RbBiTi2O6 [C2/c]; r²SCAN; first-neighbor distance r(Ti–O) 1.75 angstrom; first-neighbor distance r(Bi–O) 2.10 angstrom; first-neighbor distance r(Rb–O) 2.73 angstrom
TlCdMgEu [F4̄3m]; r²SCAN; net magnetization 0.0 Bohr magnetons per atom